compound & symmetry & system & functional & remark & result \\
\hline
Lu2AlGaO6 & R3, #146 & - & MACE-MPA-0 (machine-learned potential) & - & bulk modulus B 150 GPa \\
1T-SnSSe & - & - & PBE+D3(BJ) & - & computed smallest direct gap 1.236 eV \\
ordered Sn0.25Si0.75 & P-4m2, #115 & Al substituting for Sn (AlSn), sublattice concentration 1/8 & rev-vdW-DF2 & doubtful: it includes the strain energy of another functional's geometry & substitution energy -0.02 eV \\
Sc3GaC & Pm-3m, #221 & neutral vacant Ga site (VGa), 35-site supercell & DFT-PBE & - & mean radial displacement of the defect's first coordination shell (positive outward) 0.085 angstrom; largest displacement of a host atom 0.100 angstrom \\